First-principles data

r²SCAN+rVV10 predicts that a surface Ge atom (bonded to 3 Ge, and to Si of the adsorbate; 0.4 Å below the adsorbate-free surface's top heavy atom) beside reacted trisilylamine (split into H8NSi3 (on Ge) and H (on Ge)) on clean Ge(100)-p(2×2) surface with asymmetric dimers (adsorbed at an areal density of 0.78/nm²) (remark: other products may be lower) has a shortest Ge–Ge bond of 2.46 Å, a longest Ge-Ge bond distance of 2.51 Å and a d(Ge–Si_ads) of 2.39 Å.